{"formula": "third intermediate in the aqueous oxidation of the Ge-Sn bond of GeF3-SnH3 (a cluster model of GeSn) by HO2⁻", "case": "3 further explicit waters, etchant at 1 mol/L, multistep oxidation; at this point: adduct", "xc": "ωB97M-V/SMD//B3LYP-D4", "Ge-Sn Wiberg bond order (bond to the leaving group)": 0.87, "intrinsic atomic orbital charge on the central Ge [e]": 1.34, "intrinsic atomic orbital charge on the leaving Sn [e]": 0.54, "Ge-O Wiberg bond order (new bond)": 0.67}